First-principles data

According to rev-vdW-DF2, the TiN(100) surface with one Ti atom 0.2 Å below it replaced by Pt has a vertical position of Pt above the clean surface's outermost atoms of 0.29 Å, an off-centre displacement of the platinum atom of 0.46 Å, a shortest Pt–N distance of 2.17 Å, a net Bader charge of Pt of 0.46 e and a maximum atomic displacement d_max in the host of 0.17 Å.